Computed values

A sheet of ScFeCl6 was studied in HSE03 (remark: doubtful: it includes the strain energy of another functional's geometry), where its enthalpy of mixing from the two-dimensional end members ScCl₃ and FeCl₃ of the same structure type equals 7.301 meV atom⁻¹.